Simulation summary

RbNa5As2 (P-3m1)
functional: r²SCAN+rVV10
atomic volume: 28 Å³/atom

Ag2GeS3 (Cmc21)
functional: GGA-PBE
formation energy from the elements: -0.2 eV atom⁻¹
measured: formation enthalpy = -198 kJ/mol (298 K, EMF)

Li5Ti4F18 (R-3)
functional: r²SCAN
crystal density: 2.37 g/cc
E_compound − E_competing phases: 88 meV/atom
E_coh per atom: 4.99 eV atom⁻¹
density of states at the Fermi energy: 0.12 per eV per atom

alpha-Sr3(PO4)2 (R-3m)
functional: a fit to the RPA's screening (on r²SCAN's bands)
range-separation parameter μ: 1.47 Å⁻¹

Ca3NF3 (Pm-3m)
functional: HSE06
calculated minimum vertical gap between the valence and conduction bands: 3.37 eV

BaCu2O2 (C222), temperature: 300
functional: PET-MAD, anharmonic (SCPH) (on a structure that the potential relaxed and DFT didn't)
MLIP-based SCPH lowest static phonon frequency of the superlattice at 300 K: -10 cm^-1
lowest cell-doubling ω_static (SCPH, 300 K, MLIP): -10 cm^-1
static frequency of the lowest-lying zone-centre optic mode, provided it is polar, at 300 K by SCPH with a machine-learning interatomic potential: 35 cm^-1
anharmonicity measure σ^A at 300 K (SCPH, MLIP): 0.27
dynamical stabilization temperature (SCPH, machine-learned potential): 470 K

NaLiO (P4/nmm)
functional: r²SCAN+rVV10
crystal density: 2.59 g/cc
E_compound − E_competing phases: 4 meV/atom
E_coh per atom: 3.56 eV atom⁻¹

NaLiS (P4/nmm)
functional: HSE06
formation energy from the elements: -1.3 eV atom⁻¹